Calculated properties

harmonic transition-state theory on r2SCAN+rVV10//rev-vdW-DF2 run on the reaction SiH2I* → SiH2* + I* on Si-terminated tetragonal WSi2(112) (remark: the same calculation in rev-vdW-DF2 missed its lab check on barriers; no saddle, as the path falls straight to the products) finished: 200 °C forward rate constant, log10(k/s⁻¹) = 10.1, 300 °C forward rate constant, log10(k/s⁻¹) = 10.4, 400 °C forward rate constant, log10(k/s⁻¹) = 10.6, log₁₀(k_−1/s⁻¹), reverse step, per site with θ = 1 for each reacting adsorbate, T = 300 °C = 4.7
r2SCAN+rVV10//rev-vdW-DF2 run on the reaction Sc(MeCp)3(g) + 3 Al(CH3)3(g) → Al3Sc(s) + 3 cyclo[C(CH2)CHCHCHCH](g) + 9/2 C2H4(g) + 6 H2(g) (remark: this method missed its lab check, putting depositions too far uphill) finished: electronic energy of reaction = 11.34 eV, ΔG_rxn (200 °C, each gas at 1 bar) = 4.96 eV, ΔG_rxn (300 °C, each gas at 1 bar) = 3.88 eV, ΔG_rxn (400 °C, each gas at 1 bar) = 2.80 eV
r2SCAN meta-GGA run on polar Pca2₁ ZrO₂ containing Ba on 3.12% of cation sites together with compensating O-site vacancies on 1.56% of O sites, on a (111) polar-phase template at +1% epitaxial strain, in its own energetically favored orientation, one Zr₃₁BaO₆₃ quasirandom configuration (remark: not checked against measurements) finished: pseudocubic short-axis length = 5.095 angstrom, intermediate pseudocubic lattice parameter = 5.139 angstrom, pseudocubic long-axis length = 5.331 angstrom
HSE06 on r2SCAN geometries run on low-density amorphous structure of InGaZnO₄ at 5.53 grams per cubic centimetre, Ga atom (bonded to 4 O; 3.42 Å from the defect) (the lower in coupling of 2 such) at interstitial H (charge +1; as a hydroxyl; nearest metals Ga at 2.3 Å, Zn at 2.6 Å, Zn at 2.7 Å, Ga at 2.9 Å and In at 3.1 Å) (remark: such values missed their lab check; a learned potential made the glass) finished: gallium-71 quadrupolar coupling C_Q = -13.6 MHz